DFT results

Formula & Space group & Functional & Result \\
\hline
Sr2Mn2BiAs3 & Pmmn & r2SCAN & theoretical direct band gap 0.42 eV \\
tetragonal Al2CoNi3Zn2 & P4/mmm & r2SCAN & heat of formation -0.42 eV/atom \\
orthorhombic AsRhSe & Pca2_1 & r2SCAN & magnetic moment per atom 0.00 μ_B/atom \\
TlBSe2S & Cc & vdW-DF-cx & magnetic moment per atom 0.00 μ_B/atom \\
monoclinic Dy4Nd2O9 & Cm & r2SCAN & theoretical density 8.31 g/cm³; decomposition energy (negative if stable) 23 meV/atom \\
LiYMo2O8 & I-4 & r2SCAN & theoretical direct band gap 3.56 eV \\
rhombohedral Au3PdSb2 & R-3m & r2SCAN & heat of formation 0.06 eV/atom \\
orthorhombic AlMn9 & Pmc2_1 & r2SCAN & theoretical density 5.91 g/cm³; decomposition energy (negative if stable) 5 meV/atom; atomization energy per atom 3.33 eV/atom; density of states at the Fermi level 0.65 per eV per atom \\